First-principles data

1. low-density a-InGaZnO4 model with ρ = 5.53 g·cm⁻³, O atom (bonded to 2 Ga and 1 Zn; 3.14 Å from the defect) at interstitial H (charge +1; as a hydroxyl; nearest metals Zn at 2.5 Å, Ga at 2.5 Å, Zn at 2.5 Å, Ga at 2.7 Å and Zn at 3.0 Å): LAK on r2SCAN geometries (remark: such values missed their lab check; a learned potential made the glass) oxygen-17 quadrupolar coupling C_Q 4.86 MHz
2. amorphous oxide with a metal composition of In:Ga:Zn = 3:1:2, O atom (bonded to 2 In and 1 Zn; to 2 In and 2 Zn without the defect; 2.21 Å from the defect) at interstitial H (charge +1; as a hydroxyl; nearest metals Zn at 2.3 Å, Zn at 2.5 Å, Zn at 2.5 Å, In at 2.6 Å and In at 2.7 Å): DFT (r2SCAN) (remark: such values missed their lab check; a learned potential made the glass) oxygen-17 quadrupolar coupling C_Q 4.15 MHz, quadrupole asymmetry parameter η 0.21
3. amorphous oxide with a metal composition of In:Ga:Zn = 4:2:3, O atom (bonded to 2 In and 1 Ga; 3.33 Å from the defect) at an O vacancy (charge 0; the missing O was bonded to 2 In and 2 Ga; nearest metals Ga at 1.5 Å, Ga at 1.9 Å, In at 2.4 Å, In at 2.5 Å and Zn at 3.5 Å): DFT (r2SCAN) (remark: such values missed their lab check; a learned potential made the glass; it may ionize in a larger cell) oxygen-17 quadrupolar coupling C_Q 5.24 MHz, quadrupole asymmetry parameter η 0.28
4. amorphous oxide with a metal composition of In:Ga:Zn = 1:1:2, O atom (bonded to 1 In and 3 Zn; 3.68 Å from the defect) at interstitial H (charge -1; as a hydroxyl; nearest metals In at 2.5 Å, In at 2.6 Å, Zn at 2.6 Å, Zn at 2.8 Å and In at 2.9 Å): HSE06 on r2SCAN geometries (remark: such values missed their lab check; a learned potential made the glass; metals trap two of the electrons, and in HSE06 such forms are almost never as stable as charge +1) oxygen-17 quadrupolar coupling C_Q 4.84 MHz
5. amorphous oxide with a metal composition of In:Ga:Zn = 1:3:2, O atom (bonded to 1 In and 2 Ga; to 2 In and 2 Ga without the defect; 3.23 Å from the defect) at an O vacancy (charge 0; the missing O was bonded to 2 In, 1 Ga and 1 Zn; nearest metals In at 1.8 Å, In at 1.9 Å, Ga at 2.2 Å, Zn at 2.5 Å and Ga at 3.6 Å): LAK on r2SCAN geometries (remark: such values missed their lab check; a learned potential made the glass) oxygen-17 quadrupolar coupling C_Q 5.00 MHz
6. amorphous oxide with a metal composition of In:Ga:Zn = 5:1:6, O atom (bonded to 2 In and 2 Zn; 3.59 Å from the defect) at an O vacancy holding two H (charge 0; as two H on metals; the missing O was bonded to 2 In and 1 Ga; nearest metals Ga at 1.8 Å, In at 2.1 Å, Zn at 3.0 Å, In at 3.2 Å and Zn at 3.4 Å): LAK on r2SCAN geometries (remark: such values missed their lab check; a learned potential made the glass; includes a lasting rearrangement of the glass) oxygen-17 quadrupolar coupling C_Q -1.63 MHz
7. amorphous In-Ga-Zn oxide (In:Ga:Zn = 1:2:1), O atom (bonded to 1 In, 1 Ga and 1 Zn; 3.58 Å from the defect) at interstitial H (charge -1; as a hydroxyl; nearest metals Zn at 2.4 Å, Ga at 2.5 Å, Zn at 2.6 Å, Ga at 2.7 Å and Zn at 2.7 Å): HSE06 on r2SCAN geometries (remark: such values missed their lab check; a learned potential made the glass; it may ionize in a larger cell; metals trap two of the electrons, and in HSE06 such forms are almost never as stable as charge +1) oxygen-17 quadrupolar coupling C_Q 6.17 MHz
8. amorphous In-Ga-Zn oxide (In:Ga:Zn = 2:1:1), O atom (bonded to 1 In, 1 Ga and 1 Zn; 2.82 Å from the defect) at interstitial H (charge +1; as a hydroxyl; nearest metals In at 2.6 Å, In at 2.8 Å, In at 2.8 Å, In at 3.0 Å and Ga at 3.1 Å): HSE06 on r2SCAN geometries (remark: such values missed their lab check; a learned potential made the glass) oxygen-17 quadrupolar coupling C_Q 4.71 MHz
9. amorphous oxide with a metal composition of In:Ga:Zn = 4:1:1, O atom (bonded to 2 In and 1 Zn at 1.91 to 2.10 Å), melt-quench model no. 2, without defects: HSE06 on r2SCAN geometries (remark: such values missed their lab check; a learned potential made the glass; the sign means little, as η is near 1) oxygen-17 quadrupolar coupling C_Q 4.13 MHz
10. amorphous oxide with a metal composition of In:Ga:Zn = 1:1:4, O atom (bonded to 1 In, 1 Ga and 1 Zn at 1.87 to 2.15 Å), melt-quench model no. 1, without defects: r2SCAN with semicore states (remark: such values missed their lab check; a learned potential made the glass) oxygen-17 quadrupolar coupling C_Q 5.23 MHz
11. non-crystalline In-Zn oxide of metal composition In:Zn = 1:1, O atom (bonded to 2 In and 1 Zn; 3.23 Å from the defect) at interstitial H (charge -1; as a hydroxyl; nearest metals In at 2.6 Å, In at 2.7 Å, In at 2.7 Å, Zn at 2.9 Å and Zn at 3.1 Å): HSE06 on r2SCAN geometries (remark: such values missed their lab check; a learned potential made the glass; metals trap two of the electrons, and in HSE06 such forms are almost never as stable as charge +1; includes a lasting rearrangement of the glass) oxygen-17 quadrupolar coupling C_Q 5.31 MHz
12. amorphous oxide with a metal composition of In:Ga:Zn = 3:2:1, O atom (bonded to 3 In and 1 Ga; 3.03 Å from the defect) at interstitial H (charge +1; as a hydroxyl; nearest metals In at 2.6 Å, Ga at 2.6 Å, In at 2.8 Å, In at 3.1 Å and In at 3.1 Å): LAK on r2SCAN geometries (remark: such values missed their lab check; a learned potential made the glass; includes a lasting rearrangement of the glass) oxygen-17 quadrupolar coupling C_Q -2.72 MHz